Computed values

compound, space group, case, method, remark, result
HfSTe, R-3m, at 8 GPa, rev-vdW-DF2, -, N(E) within ~0.2 eV of EF 0.311 states/eV per atom
HfFe4Co, "F-43m, no. 216", -, HSE06, -, N(E) within ~0.2 eV of EF 0.447 states/eV per atom; spin polarization ratio near the Fermi energy -12.62 %; largest atomic spin magnetic moment 3.017 Bohr magnetons
BaRhCoSn2, "P4/nmm, no. 129", -, r²SCAN, doubtful, N(E) within ~0.2 eV of EF 0.780 states/eV per atom
HfTi3WC5, "R3m, no. 160", -, r²SCAN, -, N(E) within ~0.2 eV of EF 0.216 states/eV per atom
Pt3SiGe4, Pm, -, HSE06, -, N(E) within ~0.2 eV of EF 0.235 states/eV per atom
Ti2Ag, "I4/mmm, no. 139", -, MN12-L, -, N(E) within ~0.2 eV of EF 0.594 states/eV per atom; Fermi velocity averaged over the Fermi surface 3.684 10⁵ m/s
HfNi2Ru4Zn, "Amm2, no. 38", -0.75% biaxial strain parallel to (001), HSEsol, -, N(E) within ~0.2 eV of EF 0.622 states/eV per atom; E(ε) − E(0) 1.482 meV atom⁻¹; mean in-plane stress (negative in compression) -2.521 GPa
Co7Rh, "I4/mmm, no. 139", -, GGA-PBEsol, doubtful: it relaxed to a cell whose proportions differ from the given one's by over 8%, N(E) within ~0.2 eV of EF 1.230 states/eV per atom; spin polarization ratio near the Fermi energy -75.18 %; largest atomic spin magnetic moment 1.790 Bohr magnetons